{"formula": "gas-phase dissociative ionization e⁻ + nOctSH → CH2CH2CH2CH2CH2CH2SH + C2H5⁺ + 2 e⁻", "case": "parent molecule: 1-octanethiol", "xc": "PBE0-D3(BJ)//ωB97X-D3(BJ)", "remark": "not checked against measurements", "thermodynamic threshold (T = 0 K) [eV]": 11.76}
{"formula": "gas-phase dissociative electron attachment e⁻ + YMeCl2 → YCl2 + CH3⁻", "xc": "ωB97M-V//ωB97X-D3(BJ)", "remark": "not checked against measurements", "thermodynamic threshold (T = 0 K) [eV]": 2.92}
{"formula": "reaction SiCl3(NH3)(g) + e⁻ → SiCl3⁺(g) + NH3(g) + 2e⁻", "xc": "CCSD(T)//ωB97X-D3(BJ)", "remark": "not checked against measurements", "thermodynamic threshold (T = 0 K) [eV]": 8.09}
{"formula": "electron-impact dissociative attachment of IrHCl3 gas forming IrCl3 and H⁻", "xc": "B2GP-PLYP-D3(BJ)//ωB97X-D3(BJ)", "remark": "not checked against measurements", "thermodynamic threshold (T = 0 K) [eV]": 2.13}
{"formula": "the gas-phase dissociative electron attachment e⁻ + HOF → OF⁻ + H", "xc": "B2GP-PLYP-D3(BJ)//ωB97X-D3(BJ)", "remark": "not checked against measurements", "thermodynamic threshold (T = 0 K) [eV]": 1.89}
{"formula": "gas-phase formation of a rearranged NiPr2⁺ ion via e⁻ + SnCl3(NiPr2) → SnCl3 + NiPr2⁺ + 2e⁻", "xc": "PBE0-D3(BJ)//ωB97X-D3(BJ)", "remark": "not checked against measurements", "thermodynamic threshold (T = 0 K) [eV]": 7.54}
{"formula": "gas-phase dissociative electron attachment e⁻ + Hf(NEt2)3 → Hf(NEt2)2 + NEt2⁻", "xc": "B2GP-PLYP-D3(BJ)//ωB97X-D3(BJ)", "remark": "not checked against measurements", "thermodynamic threshold (T = 0 K) [eV]": 3.30}
{"formula": "Ti⁻ + S channel of DEA to gaseous TiS", "xc": "B2GP-PLYP-D3(BJ)//ωB97X-D3(BJ)", "remark": "not checked against measurements", "thermodynamic threshold (T = 0 K) [eV]": 4.63}
{"formula": "gas-phase ion-pair formation e⁻ + 4-ClC6H4NH2 → C6H6N⁺ (SMILES Nc1cc[c]cc1) + Cl⁻ + e⁻", "case": "parent molecule: 4-chloroaniline", "xc": "ωB97M-V//ωB97X-D3(BJ)", "remark": "not checked against measurements", "thermodynamic threshold (T = 0 K) [eV]": 8.21}
{"formula": "gas-phase ion-pair formation e⁻ + C5Me5 → C10H14⁺ (SMILES C=C1C(C)=C(C)C(C)=C1C) + H⁻ + e⁻", "case": "parent molecule: pentamethylcyclopentadienyl radical", "xc": "PBE0-D3(BJ)//ωB97X-D3(BJ)", "remark": "not checked against measurements", "thermodynamic threshold (T = 0 K) [eV]": 8.58}
{"formula": "gas-phase dissociative electron attachment e⁻ + PH2(NEtMe) → PH2 + NEtMe⁻", "xc": "PBE0-D3(BJ)//ωB97X-D3(BJ)", "remark": "not checked against measurements", "thermodynamic threshold (T = 0 K) [eV]": 2.15}
{"formula": "gas-phase dissociative electron attachment e⁻ + Si(OtBu)2 → Si(OtBu) + OtBu⁻", "xc": "PBE0-D3(BJ)//ωB97X-D3(BJ)", "remark": "not checked against measurements", "thermodynamic threshold (T = 0 K) [eV]": 2.91}